{"compound": "ferroelectric o-phase (Pca21) Hf0.5Zr0.5O2 (001) layer between two grounded Mo (110) contacts", "system": "8 cation planes thick, ordered alloy, bcc Mo strained to fit the film, abrupt single-domain model, polarization counted from cubic fluorite, with 1/2 F added for each outermost cation at its top interface, polarized toward the top interface, at the interface that the polarization points toward", "method": "r2SCAN+rVV10", "remark": "not checked against measurements", "greatest height of the film's O beyond its outermost cations [Å]": 1.30}